Formula, Space group, System, Theory, Density of states within about 0.4 eV of the Fermi level [states/eV per atom]
Ba2LiAg3In4, P-4m2, -, DFT-LDA, 0.676
Ti2In, Cmcm, -, HSE06 hybrid DFT, 0.599
Nb5Te, Cmmm, "neutral Te vacancy, 24-atom cell", r2SCAN meta-GGA, 0.901
blue gold (AuIn2), -, "gold-site titanium (Ti_Au), 1 in every 8 substituted", GGA-PBEsol, 0.442
V2W3N5, P-6m2, "neutral vanadium-site vacancy (v_V), 40-atom simulation cell", HSE06 hybrid DFT, 0.300
LaB4C4, P-6m2, -, HSE06 hybrid DFT, 0.279
HfV3Al2C2, P3m1, "neutral vanadium-site vacancy (v_V) (site 3 of 3), 32-atom simulation cell", SCAN+rVV10, 0.490
GaAl6P3As4, C2/m, "Zn substituting for Al (next to 5 As and 1 P), 1 in 18", GAM, 0.382